First-principles data

| Crystal | Space group | Method | Remark | Hole eff. mass (directional harmonic avg.) [m_0] |
|---|---|---|---|---|
| Mg6TeS5 | No. 8 | DFT (LDA) | doubtful | 0.947 |